We ran r2SCAN+rVV10 on polar orthorhombic (Pca21) ZrO2 with Zn on 6.25% of the cation sites and compensating vacancies on 3.12% of the O sites (zero stress, one Zr30Zn2O62 special quasirandom structure (SQS)) and found that its mean Born effective charge on Zn atoms is 2.47 e, its mean Born effective charge on Zr atoms is 5.32 e and its mean Born effective charge on O atoms is -2.65 e.
We ran r2SCAN+rVV10 on wurtzite-structure ZnO containing 16.7 at.% sodium and 16.7 at.% gallium relative to total cations (zero stress, one Zn32Na8Ga8O48 special quasirandom structure (SQS)) and found that its mean basal-plane Born effective charge of Zn (⊥ c) is 2.05 e, its mean Z*33 of Zn (3 ∥ c) is 2.09 e, its mean basal-plane Born effective charge of Na (⊥ c) is 0.99 e, its mean Z*33 of Na (3 ∥ c) is 1.05 e, its mean basal-plane Born effective charge of Ga (⊥ c) is 2.75 e and its mean Z*33 of Ga (3 ∥ c) is 2.80 e.
We ran r2SCAN+rVV10 on w-ZnO:Mg with Mg at 33.3% of cation sites ((0001) film, 0% biaxial strain, one Zn32Mg16O48 SQS) and found that its mean basal-plane Born effective charge of Zn (⊥ c) is 2.01 e, its mean Z*33 of Zn (3 ∥ c) is 2.06 e, its mean basal-plane Born effective charge of Mg (⊥ c) is 1.89 e, its mean Z*33 of Mg (3 ∥ c) is 1.97 e, its mean basal-plane Born effective charge of O (⊥ c) is -1.97 e and its mean Z*33 of O (3 ∥ c) is -2.03 e.
When w-ZnO:Mg with Mg at 16.7% of cation sites ((0001) film, -3% biaxial strain, one Zn40Mg8O48 SQS) is calculated with r2SCAN+rVV10, the mean basal-plane Born effective charge of Zn (⊥ c) is 2.00 e, the mean Z*33 of Zn (3 ∥ c) is 2.14 e, the mean basal-plane Born effective charge of Mg (⊥ c) is 1.91 e, the mean Z*33 of Mg (3 ∥ c) is 1.94 e, the mean basal-plane Born effective charge of O (⊥ c) is -1.99 e and the mean Z*33 of O (3 ∥ c) is -2.10 e.
When Mg-doped wurtzite ZnO (25% of cations replaced), dopants in full columns along [0001] (Zn36Mg12O48 supercell, zero stress) is calculated with r2SCAN+rVV10, the mean basal-plane Born effective charge of Zn (⊥ c) is 2.03 e, the mean Z*33 of Zn (3 ∥ c) is 2.09 e, the mean basal-plane Born effective charge of Mg (⊥ c) is 1.91 e, the mean Z*33 of Mg (3 ∥ c) is 1.94 e, the mean basal-plane Born effective charge of O (⊥ c) is -2.00 e and the mean Z*33 of O (3 ∥ c) is -2.05 e.
When wurtzite Al0.75Sc0.25N with Zn on 8.33% of the cation sites and Hf on 8.33% of the cation sites (stress-free, one quasi-random Al28Sc12Hf4Zn4N48 cell) is calculated with r2SCAN+rVV10, the mean basal-plane Born effective charge of Zn (⊥ c) is 1.90 e, the mean Z*33 of Zn (3 ∥ c) is 1.99 e, the mean basal-plane Born effective charge of N (⊥ c) is -2.76 e and the mean Z*33 of N (3 ∥ c) is -2.96 e.
We ran r2SCAN+rVV10 on w-ZnO:Ca with Ca at 25% of cation sites ((0001) film, +1% biaxial strain, one Zn36Ca12O48 SQS) and found that its mean basal-plane Born effective charge of Zn (⊥ c) is 2.06 e, its mean Z*33 of Zn (3 ∥ c) is 2.05 e, its mean basal-plane Born effective charge of Ca (⊥ c) is 2.24 e, its mean Z*33 of Ca (3 ∥ c) is 2.36 e, its mean basal-plane Born effective charge of O (⊥ c) is -2.10 e and its mean Z*33 of O (3 ∥ c) is -2.13 e.
When hexagonal wurtzite ZnO ((0001) film, biaxial in-plane strain of -1%) is calculated with r2SCAN+rVV10, the mean basal-plane Born effective charge of Zn (⊥ c) is 2.07 e, the mean Z*33 of Zn (3 ∥ c) is 2.15 e, the mean basal-plane Born effective charge of O (⊥ c) is -2.07 e and the mean Z*33 of O (3 ∥ c) is -2.15 e.